{"compound": "clean (0001) facet of Ru", "system": "(cyclopentadienyl)tris(dimethylamido)hafnium adsorbed on a full inhibitor layer of butanoic acid (bound by nPrCOOH → C4H7O2* + ½ H2; 6.3 per nm²), less one molecule per cell,, simulation cell cross-section 1.57 nm²", "method": "r²SCAN+rVV10", "shortest H···H distance between the molecule and an inhibitor [Å]": 2.20, "Hf height of the precursor above the pristine layer's top heavy atom [Å]": 3.2, "Q_Bader(adsorbate) [e]": 0.01}